| Crystal | Symmetry | System | Functional | Remark | Result |
|---|---|---|---|---|---|
| C1 Ni2 Ta4 | Fd-3m | (111)-oriented surface | r2SCAN | - | E_ad of H using r²SCAN -1.084 eV |
| Mo5 Ta6 Ti1 | Cmmm | (010)-oriented surface | r2SCAN | - | E_ad of H using r²SCAN -1.12 eV |
| Al3 Hf2 Zr2 | P6/mmm | (0001)-oriented surface, slab: large | r2SCAN | - | E_ad of H using r²SCAN -1.193 eV |
| Hf6 O1 Zr3 | Cmc21 | - | r2SCAN | - | E_ad of H using r²SCAN -1.33 eV |
| Ge1 La1 Pd2 | Pnma | (100)-oriented surface | r2SCAN | - | E_ad of H using r²SCAN -0.32 eV |
| CaPd2Si2 | I4/mmm | - | r2SCAN | - | E_ad of H using r²SCAN -0.34 eV; energy of adsorption of CO (r²SCAN meta-GGA) -0.774 eV; r2SCAN adsorption energy of H relative to that of CO 0.43 eV |
| Be3 Ta1 | R-3m | (0001)-oriented surface | r2SCAN | - | E_ad of H using r²SCAN -1.05 eV; energy of adsorption of OH (r²SCAN meta-GGA) -1.783 eV; r2SCAN adsorption energy of H relative to that of OH 0.73 eV |
| Fe3Co4Ga | P4/mmm | (100) surface | r2SCAN | - | E_ad of H using r²SCAN -0.72 eV; E_ad of S using r²SCAN -2.64 eV; r2SCAN adsorption energy of H relative to that of S 1.92 eV |
| B3 Ni7 | P63mc | - | r2SCAN | - | E_ad of H using r²SCAN -0.556 eV; energy of adsorption of CO (r²SCAN meta-GGA) -1.95 eV; r2SCAN adsorption energy of H relative to that of CO 1.39 eV |
| HoRh2Ge2 | I4/mmm | (001) surface, slab: large | r2SCAN | - | E_ad of H using r²SCAN -0.17 eV; energy of adsorption of CO (r²SCAN meta-GGA) -1.253 eV; r2SCAN adsorption energy of H relative to that of CO 1.08 eV |
| Nb3 S2 | I4/mmm | (001)-oriented surface | r2SCAN | - | E_ad of H using r²SCAN 0.46 eV |
| Ir3 Ni1 | I4/mmm | (112)-oriented surface | r2SCAN | - | E_ad of H using r²SCAN -0.575 eV |
| C2 Er1 Mo1 | Pnma | (101)-oriented surface | r2SCAN | - | E_ad of H using r²SCAN -1.20 eV |
| Ni1 Rh1 Y2 | Amm2 | (001)-oriented surface | r2SCAN | - | E_ad of H using r²SCAN -0.80 eV; energy of adsorption of CO (r²SCAN meta-GGA) -2.329 eV; r2SCAN adsorption energy of H relative to that of CO 1.53 eV |
| Pd4Ag3 | C2/m | slab: large | r2SCAN | - | E_ad of H using r²SCAN -0.72 eV |
| Cu1 Mg2 Pd5 | P4/mmm | (112)-oriented surface, slab: large | r2SCAN | - | E_ad of H using r²SCAN -0.69 eV; E_ad of S using r²SCAN -1.716 eV; r2SCAN adsorption energy of H relative to that of S 1.02 eV |
| Cu9 Si4 Sr1 | I4/mcm | - | r2SCAN | −0.52 eV on another face | E_ad of H using r²SCAN -0.26 eV |
| Pd7Ge | Fm-3m | (111) surface | r2SCAN | - | E_ad of H using r²SCAN -0.66 eV; energy of adsorption of CO (r²SCAN meta-GGA) -2.101 eV; r2SCAN adsorption energy of H relative to that of CO 1.44 eV |
| Ni3 Sb1 Sn2 | Cmcm | - | r2SCAN | −0.11 eV and −0.69 eV on other faces | E_ad of H using r²SCAN -0.619 eV |
| ZrCuSi | Pnma | (210) surface, slab: large | r2SCAN | - | E_ad of H using r²SCAN -0.59 eV; E_ad of S using r²SCAN -2.51 eV; r2SCAN adsorption energy of H relative to that of S 1.92 eV |
| hercynite (ferrous aluminate) | - | (100)-oriented surface | r2SCAN | - | E_ad of H using r²SCAN -0.60 eV |
| N1 Ta1 Ti1 | P4/nmm | (001)-oriented surface, slab: large | r2SCAN | - | E_ad of H using r²SCAN 0.31 eV; energy of adsorption of OH (r²SCAN meta-GGA) -0.888 eV; r2SCAN adsorption energy of H relative to that of OH 1.20 eV |
| Ir2 Ni1 | Immm | (110)-oriented surface | r2SCAN | - | E_ad of H using r²SCAN -0.56 eV; E_ad of O using r²SCAN 0.52 eV; r2SCAN adsorption energy of H relative to that of O -1.08 eV |
| C2 Ce2 W1 | P42/mnm | (001)-oriented surface | r2SCAN | - | E_ad of H using r²SCAN -0.63 eV |